DFT results

| Compound | Symmetry | System | Theory | Remark | Result |
|---|---|---|---|---|---|
| Mg3Hg4S2Se5 | R3m | - | DFT (PBE) | - | volume 28.0 Å³ per atom |
| Ni$_2$AlCo | R3m | - | PET-OMat-S (machine-learned potential) | - | elastic constant C44 73.50 GPa; Poisson's ratio (Hill average) 0.297; longitudinal speed of sound in a polycrystal 6.013 km/s; transverse speed of sound in a polycrystal 3.229 km/s; elastic Debye temperature 475.0 K |
| Mo$_2$VWO$_8$ | Pmmm | - | SevenNet-0 (machine-learned potential) | doubtful: it relaxed to a cell whose proportions differ from the given one's by over 8% | lowest optical phonon at the zone centre (negative if imaginary) 72.28 cm⁻¹ |
| AlGaBN$_3$ | Cm | under 8 GPa pressure | rev-vdW-DF2 | - | calculated smallest direct gap 2.344 eV |